DFT results

Within r²SCAN, O-deficient orthorhombic Pca2_1 ZrO2 with uncompensated vacancies on 3.12% of the O sites (stress-free Zr32O62 cell, monodomain, 1 = long axis, 3 = polarization direction with fluorite as the nonpolar reference) (remark: not checked against measurements) is found to have a piezoelectric tensor component e33 of -1.82 C/m², a piezoelectric tensor component e31 of -1.70 C/m², a piezoelectric tensor component e32 of -1.82 C/m², a piezoelectric tensor component e15 of -0.27 C/m² and a piezoelectric tensor component e24 of 0.72 C/m².